| Crystal | Symmetry | System | Theory | Result |
|---|---|---|---|---|
| Cd8Se3Te5 | Pm, monoclinic | uniaxial strain ∥ [010]: -3.6% | HSE03 | calculated smallest direct gap 0.784 eV |
| Li2BiNbO6 | R3, rhombohedral | - | PET-OMat-S (machine-learned potential) | elastic constant C44 68.42 GPa; Poisson's ratio (Hill average) 0.243; longitudinal speed of sound in a polycrystal 5.658 km/s; transverse speed of sound in a polycrystal 3.297 km/s; elastic Debye temperature 481.4 K |
| Ga2AlAs3 | Imm2, orthorhombic | ε_biax = +0.8% in the (001) plane | CHGNet 0.3.0 (machine-learned potential) | lowest optical phonon at the zone centre (negative if imaginary) 39.66 cm⁻¹ |
| SrZrAs2 | R-3m | - | PET-MAD-S 1.6 (machine-learned potential) | lowest optical phonon at the zone centre (negative if imaginary) 106.9 cm⁻¹ |